Simulation summary

The Er_Cd defect in NaCl-type CdSe (1 of 16 replaced) was studied in PBEsol, where its net μ_spin per cell equals 2.698 μB and its largest local spin magnetic moment μ_spin equals 2.550 μB. Within HSE06, Nb substituting for Ta in Ba2TaRuO6 (Fm-3m) (1 in 4) is found to have a net μ_spin per cell of 4 μB and a largest local spin magnetic moment μ_spin of 0.828 μB. The neutral V_P defect (site 1 of 2) in ordered GaP0.75Sb0.25 (I-42m) (supercell size: 32 atoms) was studied in MS0 (remark: doubtful), where its net μ_spin per cell equals 0.333 μB and its largest local spin magnetic moment μ_spin equals 0.047 μB. Within r²SCAN, the neutral V_At defect (site 3 of 4) in CdAt3 (C2) (supercell size: 32 atoms) is found to have a net μ_spin per cell of 1 μB and a largest local spin magnetic moment μ_spin of 0.152 μB. The neutral V_In defect (site 2 of 2) in Sc4In2AlN7 (Cm) (supercell size: 42 atoms) was studied in PBEsol (remark: doubtful), where its net μ_spin per cell equals 0.412 μB and its largest local spin magnetic moment μ_spin equals 0.091 μB. A neutral S vacancy (5-fold site) in FeCo8S8 (Fm-3m) (34-atom cell) was studied in PBEsol (remark: doubtful), where its net μ_spin per cell equals 1.348 μB. Within LDA, the C_N defect (next to 2 Sc and 4 Y) in Y3Sc2InN6 (P2/m) (1 of 12 replaced) (remark: doubtful) is found to have a net μ_spin per cell of 0.113 μB and a largest local spin magnetic moment μ_spin of 0.025 μB. Within vdW-DF-cx, the neutral Rb_i defect in Rb3PtH5 (P4/mbm) (supercell size: 36 atoms) (remark: doubtful: the moment doesn't fit the electron count, so bands are partly filled on this k-mesh) is found to have a net μ_spin per cell of 0.507 μB and a largest local spin magnetic moment μ_spin of 0.062 μB. Within r²SCAN, the N_Se defect in a sheet of SbSeCl (1 of 10 replaced) (remark: doubtful) is found to have a net μ_spin per cell of 0.500 μB and a largest local spin magnetic moment μ_spin of 0.039 μB. The neutral V_Cr defect in Mn2Cr3FeO8 (R-3m) (supercell size: 28 atoms) was studied in r²SCAN, where its net μ_spin per cell equals 2.002 μB and its largest local spin magnetic moment μ_spin equals 4.083 μB. The neutral V_In defect (site 4 of 7) in In7AlP7As (Pm) (supercell size: 32 atoms) was studied in rSCAN (remark: doubtful: the moment doesn't fit the electron count, so bands are partly filled on this k-mesh), where its net μ_spin per cell equals 1.548 μB and its largest local spin magnetic moment μ_spin equals 0.267 μB. Mg substituting for Pb in alpha-PbO2 (Pbcn) (12.5% Mg) was studied in PBEsol, where its net μ_spin per cell equals 2.029 μB and its largest local spin magnetic moment μ_spin equals 0.381 μB. N substituting for O (next to 2 La, 1 Lu and 1 Y) in La3Y2LuO9 (P3m1) (3.7% N) was studied in PBEsol, where its net μ_spin per cell equals 1 μB and its largest local spin magnetic moment μ_spin equals 0.683 μB. The P_O defect (site 5 of 7) in Zn3Mo2O9 (P21/m) (1 of 36 replaced) was studied in PBEsol, where its net μ_spin per cell equals 1 μB and its largest local spin magnetic moment μ_spin equals 0.398 μB. The Au_Zr defect (8-fold site) in Zr3GeO8 (I-42m) (1 of 6 replaced) was studied in AM05 (remark: doubtful), where its net μ_spin per cell equals 0.500 μB and its largest local spin magnetic moment μ_spin equals 0.143 μB. The Ba_Rb defect (site 3 of 3) in Rb3KZn2Ge2 (Pm) (1 of 12 replaced) was studied in PBEsol (remark: doubtful), where its net μ_spin per cell equals 0.250 μB and its largest local spin magnetic moment μ_spin equals 0.019 μB. Within r²SCAN, the neutral Co_Ta defect in Ti2Ta2Co (I4/mmm) (supercell size: 25 atoms) (remark: doubtful) is found to have a net μ_spin per cell of 3.127 μB. The In_V defect in CaV2O6 (C2/m) (1 of 6 replaced) was studied in PBEsol (remark: doubtful), where its net μ_spin per cell equals 2 μB. The Se_Br defect (2-fold site) in InCdBr3 (Pnma) (1 of 24 replaced) was studied in r²SCAN, where its net μ_spin per cell equals 1 μB and its largest local spin magnetic moment μ_spin equals 0.277 μB. Within r²SCAN, the Ti_Cu defect in stannite Cu2CdSiTe4 (1 of 8 replaced) (remark: doubtful: the moment doesn't fit the electron count, so bands are partly filled on this k-mesh) is found to have a net μ_spin per cell of 2.403 μB and a largest local spin magnetic moment μ_spin of 1.579 μB. Within r2SCAN+D3(BJ)-ATM, B substituting for Si in La2SiO5 (P21/c) (1 in 4) is found to have a net μ_spin per cell of 1 μB and a largest local spin magnetic moment μ_spin of 0.518 μB. Within r²SCAN, the Se_Br defect in ordered Cs0.75Rb0.25Br (Im-3m) (1 of 16 replaced) is found to have a net μ_spin per cell of 0.999 μB and a largest local spin magnetic moment μ_spin of 0.495 μB. Within PBEsol, the Br_O defect (next to 1 Sn and 2 Ti) in Sn2TiO4 (P42/mbc) (1 of 16 replaced) (remark: doubtful: the cell isn't fully relaxed) is found to have a net μ_spin per cell of 1 μB and a largest local spin magnetic moment μ_spin of 0.289 μB. Within PBEsol+SOC, a neutral Mg vacancy in BaMg2S3 (Immm) (30-atom cell) (remark: doubtful: the moment doesn't fit the electron count, so bands are partly filled on this k-mesh) is found to have a net μ_spin per cell of 0.676 μB, a largest local spin magnetic moment μ_spin of 0.085 μB and a maximum absolute site-resolved orbital moment m_orb of 0.002 μB. Within r²SCAN, the Fe_Ga defect (4-fold site) in Ga2Al4N3P3 (Cm) (1 of 4 replaced) is found to have a net μ_spin per cell of 5 μB and a largest local spin magnetic moment μ_spin of 3.582 μB. The As_Se defect (site 1 of 2) in ordered HgS0.25Se0.75 (Pmn21) (1 of 12 replaced) was studied in r²SCAN (remark: doubtful), where its net μ_spin per cell equals 0.500 μB and its largest local spin magnetic moment μ_spin equals 0.089 μB. The Mn_Cd defect (site 3 of 4) in Cd4Hg3Te7 (R3m) (1 of 12 replaced) was studied in r²SCAN, where its net μ_spin per cell equals 5 μB and its largest local spin magnetic moment μ_spin equals 4.518 μB. The Sn_P defect (next to 2 Al and 2 B) in Al3BP3As (Pmm2) (1 of 12 replaced) was studied in BLYP (remark: doubtful: the moment doesn't fit the electron count, so bands are partly filled on this k-mesh), where its net μ_spin per cell equals 0.754 μB and its largest local spin magnetic moment μ_spin equals 0.176 μB. Within HSE06, the P_C defect (site 3 of 5) in TiSi4C5 (Cm) (6.67% P doping) (remark: doubtful) is found to have a net μ_spin per cell of 0.250 μB and a largest local spin magnetic moment μ_spin of 0.070 μB. The Pb_Al defect (site 4 of 5) in ordered In0.375Al0.625N (Cm) (1 of 10 replaced) was studied in RS-DDH (remark: doubtful), where its net μ_spin per cell equals 0.500 μB and its largest local spin magnetic moment μ_spin equals 0.136 μB. Within PBEsol, Ru substituting for Ti in anatase TiO2 (I41/amd) (1 in 10) is found to have a net μ_spin per cell of 2 μB and a largest local spin magnetic moment μ_spin of 1.048 μB. Within r²SCAN, the Sn_Mo defect in β-ZnMoO4 (1 of 4 replaced) is found to have a net μ_spin per cell of 2 μB and a largest local spin magnetic moment μ_spin of 0.733 μB.